Calculated properties

Mn2Co2Ga (space group R-3m) by r²SCAN => maximum local magnetic moment 3.32 μB, volume magnetization μ0M 0.00 T, unsigned degree of spin polarisation at EF 0.0 %, energy of the lowest non-ferromagnetic order relative to the ferromagnetic state -10 meV per magnetic atom